pristine W(110), bis(tert-butylimido)bis(dimethylamido)molybdenum adsorbed on a full inhibitor layer of acetylacetone (enol) (bound by Hacac → C5H7O2* + ½ H2; 2.7 per nm²), less one molecule per cell,, A = 1.48 nm² per cell; r²SCAN+rVV10 (remark: not checked against measurements; the inhibitors move aside, over an unknown barrier); energy change on adsorption of the intact molecule (negative if bound): -0.87 eV
a-SiO2 with an OH site density of 4.1 sites/nm², MoO2Cl2 adsorbed on a full inhibitor layer of pyridine (bound by pyridine → pyridine*; 2.1 per nm²), A = 1.45 nm² per cell; rev-vdW-DF2//r²SCAN+rVV10 (remark: not checked against measurements; one patch of a glass that a learned potential made; the slab has a lower form); energy change on adsorption of the intact molecule (negative if bound): -0.97 eV
clean TiN (100) facet, MoO2Br2 adsorbed on a full inhibitor layer of bis(dimethylamino)dimethylsilane (bound by SiMe2(NMe2)2 → SiC4H12N* + C2H6N*; 1.1 per nm²), A = 1.78 nm² per cell; rev-vdW-DF2//r²SCAN+rVV10 (remark: not checked against measurements); energy change on adsorption of the intact molecule (negative if bound): -3.38 eV
a-Si3N4 surface bearing 4.3 NH2 groups and 4.3 NH groups per nm², MoCl5 adsorbed on a full inhibitor layer of butanoic acid (bound by nPrCOOH + NH2* → C4H7O2* + NH3; 4.3 per nm²), A = 1.16 nm² per cell; optB88-vdW//r²SCAN+rVV10 (remark: not checked against measurements; its electronic state is in doubt; one patch of a glass that a learned potential made; the slab has a lower form); energy change on adsorption of the intact molecule (negative if bound): -0.84 eV
amorphous Al2O3 with 7.2 OH per nm², MoCl5 adsorbed on a full inhibitor layer of benzenethiol (bound by PhSH + OH* → C6H5S* + H2O; 2.7 per nm²), less one molecule per cell,, 1.11 nm² cell; r²SCAN+rVV10 (remark: not checked against measurements; one patch of a glass that a learned potential made; the slab has a lower form); energy change on adsorption of the intact molecule (negative if bound): -1.69 eV
a-HfO2 with an OH site density of 6.7 sites/nm², tetrakis(tert-butoxo)hafnium adsorbed on a full inhibitor layer of aniline (bound by aniline + OH* → C6H6N* + H2O; 4.2 per nm²), A = 1.19 nm² per cell; rev-vdW-DF2//r²SCAN+rVV10 (remark: not checked against measurements; crowded by its periodic images; one patch of a glass that a learned potential made); energy change on adsorption of the intact molecule (negative if bound): -0.88 eV
pristine Ru(0001), H2O adsorbed on a full inhibitor layer of 3-hexyne (bound by hexyne → C6H9* + ½ H2; 3.2 per nm²), A = 1.57 nm² per cell; optB88-vdW//r²SCAN+rVV10 (remark: r2SCAN+rVV10 missed its lab check on layers' densities and losses); energy change on adsorption of the intact molecule (negative if bound): -0.21 eV
pristine Mo(110), (cyclopentadienyl)indium adsorbed, A = 1.12 nm² per cell; RPBE//r²SCAN+rVV10 (remark: not checked against measurements; the adsorbed molecule has a nearly broken bond); energy change on adsorption of the intact molecule (negative if bound): -0.88 eV